Simulation summary

When Sc$_2$Rh$_4$Cu$_2$B (space group I4/mmm, No. 139) is calculated with HISS, the density of states N(E) averaged over approximately E$_F$ ± 0.4 eV is 0.180 states/eV per atom.

When La$_4$PtZn$_3$ (space group P4/mmm, No. 123) is calculated with GGA-PBEsol, the density of states N(E) averaged over approximately E$_F$ ± 0.4 eV is 0.887 states/eV per atom.

We ran LDA on A15 V$_3$Pt and found that its density of states N(E) averaged over approximately E$_F$ ± 0.4 eV is 1.216 states/eV per atom.

We ran WC on the neutral La vacancy (V$_{La}$) in La$_2$Rh$_3$Co$_2$B$_4$ (space group Fmmm, No. 69) (33-atom supercell) and found that its density of states N(E) averaged over approximately E$_F$ ± 0.4 eV is 0.332 states/eV per atom.

When Mg substituting for Zn in Ba4AgZn (space group P4/mmm) (1 in 4) is calculated with r²SCAN, the density of states N(E) averaged over approximately E$_F$ ± 0.4 eV is 1.006 states/eV per atom.

We ran PBEsol+SOC on RuCo$_5$Al$_6$ (space group Cmmm, No. 65) and found that its density of states N(E) averaged over approximately E$_F$ ± 0.4 eV is 0.367 states/eV per atom.

We ran LDA on substitutional Pb on the Si site (Pb$_{Si}$) (site 2 of 3) in a sheet of ordered Ge$_{0.4}$Si$_{0.6}$C (1 out of 12) and found that its density of states N(E) averaged over approximately E$_F$ ± 0.4 eV is 0.130 states/eV per atom.

We ran r2SCAN+rVV10 on substitutional W on the Sn site (W$_{Sn}$) in RuSn$_2$ (space group I4/mcm, No. 140) (with 25% tungsten) and found that its density of states N(E) averaged over approximately E$_F$ ± 0.4 eV is 0.544 states/eV per atom.

When substitutional Hf on the Nb site (Hf$_{Nb}$) (next to 2 C and 4 N) in TiNb$_3$C$_2$N$_2$ (space group I4/mmm, No. 139) (1 out of 12) is calculated with HISS, the density of states N(E) averaged over approximately E$_F$ ± 0.4 eV is 0.300 states/eV per atom.

We ran r²SCAN on substitutional Ag on the Au site (Ag$_{Au}$) in Pd$_2$NiAu (space group P4/mmm, No. 123) (with 25% silver) and found that its density of states N(E) averaged over approximately E$_F$ ± 0.4 eV is 0.756 states/eV per atom, its spin polarisation of the electronic states near the Fermi level is -64.58 %, its total spin magnetic moment of the cell is 6.264 μB and its highest spin moment of any atom is 1.119 μB.

We ran r²SCAN on substitutional Rb on the Ba site (Rb$_{Ba}$) in Ba$_2$SrGa (space group P4/mmm, No. 123) (1 out of 16) and found that its density of states N(E) averaged over approximately E$_F$ ± 0.4 eV is 0.958 states/eV per atom.

We ran TM on Al substituting for Zn in Sc4AgZn2In (space group R-3m) (1 in 8) and found that its density of states N(E) averaged over approximately E$_F$ ± 0.4 eV is 0.816 states/eV per atom.

We ran GGA-PBEsol on substitutional Ga on the Sn site (Ga$_{Sn}$) in MnCo$_2$Sn (space group Fm$\bar{3}$m, No. 225) (with 12.5% gallium) and found that its density of states N(E) averaged over approximately E$_F$ ± 0.4 eV is 0.480 states/eV per atom, its spin polarisation of the electronic states near the Fermi level is 49.15 %, its total spin magnetic moment of the cell is 39.2 μB and its highest spin moment of any atom is 3.190 μB.

We ran HSE on B substituting for O in Ti4Cu2O (space group Fd-3m) (1 in 4) and found that its density of states N(E) averaged over approximately E$_F$ ± 0.4 eV is 0.366 states/eV per atom, its spin polarisation of the electronic states near the Fermi level is -9.48 %, its total spin magnetic moment of the cell is 10.44 μB and its highest spin moment of any atom is 0.514 μB.

When Mo$_3$Al$_8$ (space group C2/m, No. 12) is calculated with SG4, the density of states N(E) averaged over approximately E$_F$ ± 0.4 eV is 0.202 states/eV per atom.

We ran vdW-DF3-opt1 on substitutional As on the Te site (As$_{Te}$) (site 1 of 4) in TiMoTe$_4$ (space group P$\bar{3}$m1, No. 164) (1 out of 24) and found that its density of states N(E) averaged over approximately E$_F$ ± 0.4 eV is 0.416 states/eV per atom.